DFT results

Task: estimate the transition-state theory on optB88-vdW//r2SCAN+rVV10 result for the reaction Ru(tmm)(CO)3 → Ru(tmm)(CO)2* + CO* (Ru(tmm)(CO)3 = tricarbonyl(trimethylenemethane)ruthenium) at a full inhibitor layer of pyridine (bound by pyridine → C5H4N* + ½ H2; 4.7 per nm²), less one molecule per cell, on bare copper(111) (1.48 nm² supercell, gas pressure 10 Pa) (remark: not checked against measurements; an unconfirmed saddle; the inhibitors move aside, over an unknown barrier; the product can fall back, so it assumes a further step that takes 1 s; with estimated vibrations).
Answer: log₁₀ of the net reaction rate per surface site (s⁻¹) at 150 °C, side reactions ignored -27.2, log₁₀ of the net reaction rate per surface site (s⁻¹) at 250 °C, side reactions ignored -24.6 and log₁₀ of the net reaction rate per surface site (s⁻¹) at 350 °C, side reactions ignored -22.7

Task: estimate the transition-state theory on optB88-vdW//r2SCAN+rVV10 result for the reaction [C7H5O]* + Ru(EtCp)2 → EtCp* + [C7H5O]Ru(EtCp)* (Ru(EtCp)2 = bis(ethylcyclopentadienyl)ruthenium) at a full inhibitor layer of benzaldehyde (bound by benzaldehyde → C7H5O* + ½ H2; 2.5 per nm²), less one molecule per cell, on bare ruthenium(0001) (1.57 nm² supercell, gas pressure 10 Pa) (remark: not checked against measurements; the product can fall back, so it assumes a further step that takes 1 s; with estimated vibrations).
Answer: log₁₀ of the net reaction rate per surface site (s⁻¹) at 150 °C, side reactions ignored -23.7, log₁₀ of the net reaction rate per surface site (s⁻¹) at 250 °C, side reactions ignored -21.5 and log₁₀ of the net reaction rate per surface site (s⁻¹) at 350 °C, side reactions ignored -20.4

Q: What does transition-state theory on optB88-vdW//r2SCAN+rVV10 give for the reaction [C4H9O3P]H* + MoCl5 → [C4H9O3P]MoCl4* + HCl at a full inhibitor layer of butylphosphonic acid (bound by BuPO3H2 + OH* → PC4H10O3* + H2O; 3.4 per nm²), less one molecule per cell, on amorphous TiO2 surface bearing 4.1 OH groups per nm² (1.46 nm² supercell, gas pressure 10 Pa) (remark: not checked against measurements; from a constrained structure, not a true saddle; one patch of a glass that a learned potential made; the products lie above the transition state; the reference layer relaxed to a lower form; with estimated vibrations)?
A: The log₁₀ of the net reaction rate per surface site (s⁻¹) at 250 °C, side reactions ignored is 4.1, the log₁₀ of the net reaction rate per surface site (s⁻¹) at 400 °C, side reactions ignored is 3.4 and the log₁₀ of the net reaction rate per surface site (s⁻¹) at 550 °C, side reactions ignored is 2.5.

Task: estimate the transition-state theory on ωB97M-V//r2SCAN+rVV10 result for the reaction O-H* + Ru(dmpd)2 → O-Ru(dmpd)* + Hdmpd (Ru(dmpd)2 = bis(2,4-dimethylpentadienyl)ruthenium) on amorphous Ta2O5 surface bearing 4.7 OH groups per nm² (1.27 nm² supercell, gas pressure 10 Pa) (remark: r2SCAN+rVV10 missed its lab check on sticking probabilities; a higher saddle may lie on the way; an upper limit; one patch of a glass that a learned potential made; the slab has a lower form).
Answer: log₁₀ of the net reaction rate per surface site (s⁻¹) at 150 °C, side reactions ignored 2.9, log₁₀ of the net reaction rate per surface site (s⁻¹) at 250 °C, side reactions ignored 4.1, log₁₀ of the net reaction rate per surface site (s⁻¹) at 350 °C, side reactions ignored 3.9 and log₁₀ of the net reaction rate per surface site (s⁻¹) at 450 °C, side reactions ignored 3.5

Q: What does transition-state theory on ωB97M-V//r2SCAN+rVV10 give for the reaction [C2H3O2]* + HfCp(OMe)3 → OMe* + [C2H3O2]Hf(C5H5)(OMe)2 (HfCp(OMe)3 = (cyclopentadienyl)trimethoxohafnium) at a full inhibitor layer of acetic acid (bound by AcOH + NH2* → C2H3O2* + NH3; 4.3 per nm²) on a-Si3N4 with 4.3 NH2/nm² and 4.3 NH/nm² (1.16 nm² supercell, gas pressure 10 Pa) (remark: not checked against measurements; a higher saddle may lie on the way; from a constrained structure, not a true saddle; its edge-sharing tetrahedra may be unusually reactive; one patch of a glass that a learned potential made; the by-product is still bonded; the slab has a lower form; with estimated vibrations)?
A: The log₁₀ of the net reaction rate per surface site (s⁻¹) at 150 °C, side reactions ignored is -11.9, the log₁₀ of the net reaction rate per surface site (s⁻¹) at 250 °C, side reactions ignored is -11.0 and the log₁₀ of the net reaction rate per surface site (s⁻¹) at 350 °C, side reactions ignored is -10.3.

Q: What does transition-state theory on r2SCAN+rVV10 give for the reaction MoO2Cl2 → MoO2Cl* + Cl* at a full inhibitor layer of hexanethiol (bound by HexSH → C6H13* + S* + ½ H2; 2.6 per nm²) on bare molybdenum(110) (1.54 nm² supercell, gas pressure 10 Pa) (remark: not checked against measurements; a higher saddle may lie on the way; from a constrained structure, not a true saddle; the inhibitors move aside, over an unknown barrier; the product can fall back, so it assumes a further step that takes 1 s; with estimated vibrations)?
A: The log₁₀ of the net reaction rate per surface site (s⁻¹) at 250 °C, side reactions ignored is 0.8, the log₁₀ of the net reaction rate per surface site (s⁻¹) at 400 °C, side reactions ignored is 0.6 and the log₁₀ of the net reaction rate per surface site (s⁻¹) at 550 °C, side reactions ignored is 0.4.

Task: estimate the transition-state theory on optB88-vdW//r2SCAN+rVV10 result for the reaction C4H9S* → C4H8 + SH* at a full inhibitor layer of butanethiol (bound by BuSH → C4H9S* + H*; 0.7 per nm²) on dehydrated a-SiO2 (1.4 free OH nm⁻², strained and exposed Si) (cell footprint 1.45 nm²) (remark: r2SCAN+rVV10 missed its lab check on layers' densities and losses; one patch of a glass that a learned potential made; the slab has a lower form).
Answer: log₁₀ of the net reaction rate per surface site (s⁻¹) at 150 °C, side reactions ignored -11.8, log₁₀ of the net reaction rate per surface site (s⁻¹) at 250 °C, side reactions ignored -6.8, log₁₀ of the net reaction rate per surface site (s⁻¹) at 350 °C, side reactions ignored -3.4 and log₁₀ of the net reaction rate per surface site (s⁻¹) at 450 °C, side reactions ignored -0.9

Task: estimate the transition-state theory on r2SCAN+rVV10 result for the reaction F* + RuO4 → RuO4F* (bound by one of its O in the place of that F) on a-Al2O3 with 7.2 F/nm² (1.11 nm² supercell, gas pressure 10 Pa) (remark: this method missed its lab check on sticking probabilities; one patch of a glass that a learned potential made; the product can fall back, so it assumes a further step that takes 1 s; the slab has a lower form).
Answer: log₁₀ of the net reaction rate per surface site (s⁻¹) at 150 °C, side reactions ignored -11.0, log₁₀ of the net reaction rate per surface site (s⁻¹) at 250 °C, side reactions ignored -11.4, log₁₀ of the net reaction rate per surface site (s⁻¹) at 350 °C, side reactions ignored -11.6 and log₁₀ of the net reaction rate per surface site (s⁻¹) at 450 °C, side reactions ignored -11.8

Task: estimate the transition-state theory on HSE06-D3(BJ)//r2SCAN+rVV10 result for the reaction O-H* + MoOF4 → O-MoOF3* + HF on native copper oxide modeled as Cu2O(100) with 5.6 bridging OH nm⁻² (1.43 nm² supercell, gas pressure 10 Pa) (remark: r2SCAN+rVV10 missed its lab check on sticking probabilities; a lower path may exist; an electron probably moves on adsorption; its electronic state is in doubt).
Answer: log₁₀ of the net reaction rate per surface site (s⁻¹) at 150 °C, side reactions ignored 4.3, log₁₀ of the net reaction rate per surface site (s⁻¹) at 250 °C, side reactions ignored 4.2, log₁₀ of the net reaction rate per surface site (s⁻¹) at 350 °C, side reactions ignored 4.2 and log₁₀ of the net reaction rate per surface site (s⁻¹) at 450 °C, side reactions ignored 4.1

Q: What does transition-state theory on rev-vdW-DF2//r2SCAN+rVV10 give for the reaction Hf(NMe2)4 → C8H23HfN4* + H* (by C-H scission; Hf(NMe2)4 = tetrakis(dimethylamido)hafnium) at a full inhibitor layer of benzotriazole (bound by benzotriazole → C6H5N3*; 2.0 per nm²), less one molecule per cell, on bare tungsten(110) (1.48 nm² supercell, gas pressure 10 Pa) (remark: not checked against measurements; with estimated vibrations)?
A: The log₁₀ of the net reaction rate per surface site (s⁻¹) at 150 °C, side reactions ignored is 4.1, the log₁₀ of the net reaction rate per surface site (s⁻¹) at 250 °C, side reactions ignored is 4.1 and the log₁₀ of the net reaction rate per surface site (s⁻¹) at 350 °C, side reactions ignored is 4.0.

Task: estimate the transition-state theory on optB88-vdW//r2SCAN+rVV10 result for the reaction C4H9S* → C4H8 + S* + H* at a full inhibitor layer of butanethiol (bound by BuSH + OH* → C4H9S* + H2O; 3.0 per nm²) on hydroxylated monoclinic ZrO2 (-111) surface with a bridging OH density of 4.5 nm⁻² (cell footprint 1.33 nm²) (remark: r2SCAN+rVV10 missed its lab check on layers' densities and losses; the loss may only thin the layer; with estimated vibrations).
Answer: log₁₀ of the net reaction rate per surface site (s⁻¹) at 150 °C, side reactions ignored -12.9, log₁₀ of the net reaction rate per surface site (s⁻¹) at 250 °C, side reactions ignored -7.9, log₁₀ of the net reaction rate per surface site (s⁻¹) at 350 °C, side reactions ignored -4.5 and log₁₀ of the net reaction rate per surface site (s⁻¹) at 450 °C, side reactions ignored -2.1

Q: What does transition-state theory on rev-vdW-DF2//r2SCAN+rVV10 give for the reaction H2 → H* + H* on clean (001) surface of C54-type TiSi2 (1.57 nm² supercell, gas pressure 10 Pa) (remark: r2SCAN+rVV10 missed its lab check on barriers; assumes that the H is carried off; the slab has a lower form)?
A: The log₁₀ of the net reaction rate per surface site (s⁻¹) at 150 °C, side reactions ignored is 2.8, the log₁₀ of the net reaction rate per surface site (s⁻¹) at 250 °C, side reactions ignored is 2.8, the log₁₀ of the net reaction rate per surface site (s⁻¹) at 350 °C, side reactions ignored is 2.8 and the log₁₀ of the net reaction rate per surface site (s⁻¹) at 450 °C, side reactions ignored is 2.8.